DFT results

NiSi2 [C2/m] / DFT-r2SCAN / mean distance from the Ni site to its 9 nearest neighbours: 2.408 Å
CoNi2Ge4 [C2/m, #12] / DFT-r2SCAN / mean distance from the Ni site to its 9 nearest neighbours: 2.534 Å